Calculated properties

| Formula | Symmetry | Case | Method | Remark | Result |
|---|---|---|---|---|---|
| phenacite-type trigermanium tetranitride | - | Au replacing Ge (Au_Ge), 1 in 18 | HSE06 hybrid DFT | doubtful: two programs disagree under PBEsol | mean distance from the doped site to its 4 nearest neighbours 2.065 Å |
| cristobalite-like germanium(IV) selenide | I-42d | Mg replacing Ge (Mg_Ge), 25% Mg | DFT (PBEsol) | - | mean distance from the doped site to its 4 nearest neighbours 2.737 Å; change in volume per atom -0.495 % |
| Zn4HgS4Se | R3m | Ga replacing Hg (Ga_Hg), 1 in 4 | r2SCAN meta-GGA | doubtful: the k-mesh, or the interpolation on it, may be too coarse | mean distance from the doped site to its 4 nearest neighbours 2.437 Å |
| 3C-gallium monophosphide | - | Na replacing Ga (Na_Ga), 25% Na | r2SCAN meta-GGA | - | mean distance from the doped site to its 4 nearest neighbours 2.763 Å; change in volume per atom 4.117 % |
| Bi2OS2 | P4/nmm | C replacing S (C_S) (4-fold site), 12.5% C | rVV10 | doubtful: the k-mesh, or the interpolation on it, may be too coarse | mean distance from the doped site to its 4 nearest neighbours 2.824 Å |
| CuGe3As4 | Pmn21 | Sb replacing As (Sb_As) (site 1 of 3), 1 in 16 | r2SCAN meta-GGA | - | mean distance from the doped site to its 4 nearest neighbours 2.607 Å; change in volume per atom 1.596 % |
| Al4NP3 | Cm | O replacing N (O_N), 25% O | r2SCAN meta-GGA | doubtful: the result may have an error that comes from the set-up or the analysis | mean distance from the doped site to its 4 nearest neighbours 2.209 Å |
| fergusonite gadolinium orthoniobate | - | Ru replacing Nb (Ru_Nb), 1 in 4 | DFT (PBEsol) | doubtful: a missing or small moment may come from starting with too little spin, or none | mean distance from the doped site to its 4 nearest neighbours 1.865 Å |
| AgCaAsO4 | I-4 | K replacing Ca (K_Ca), 1 in 4 | r2SCAN meta-GGA | - | mean distance from the doped site to its 4 nearest neighbours 2.684 Å; change in volume per atom -3.669 % |
| beta-cristobalite SiO2 | I-42d | Bi substituting for Si, 25% Bi | HSE06 hybrid DFT | - | mean distance from the doped site to its 4 nearest neighbours 2.097 Å; change in volume per atom 9.110 % |
| VAu3Se4 | P-43m | Cl replacing Se (Cl_Se), 1 in 16 | r2SCAN meta-GGA | - | mean distance from the doped site to its 4 nearest neighbours 2.996 Å; change in volume per atom 3.431 % |
| stannite CdCu2GeTe4 | - | Pd replacing Cd (Pd_Cd), 1 in 4 | r2SCAN meta-GGA | - | mean distance from the doped site to its 4 nearest neighbours 2.647 Å; change in volume per atom -1.940 % |
| MoLa6O12 | R-3 | S replacing O (S_O) (next to 4 La), 1 in 24 | HSE06 hybrid DFT | - | mean distance from the doped site to its 4 nearest neighbours 2.839 Å; change in volume per atom 7.067 % |
| Be2MgSe3 | Cc | S replacing Se (S_Se) (next to 3 Be and 1 Mg), 2.78% S | HSE06 hybrid DFT | - | mean distance from the doped site to its 4 nearest neighbours 2.245 Å |
| beta-copper(I) gallium oxide | - | Pb replacing Ga (Pb_Ga), 1 in 8 | r2SCAN meta-GGA | - | mean distance from the doped site to its 4 nearest neighbours 2.617 Å; change in volume per atom 4.357 % |